Simulation summary

Crystal  Case  Method  Remark  d_min(S_ads-Sr_surf) [Å]
EtSH adsorbed on bare tetragonal SrTiO3(001), SrO-ended  coverage 0.83 per nm², intact  r2SCAN+rVV10  the real surface's reconstruction is left out; at best metastable, as a reacted form is lower in r2SCAN+rVV10  3.18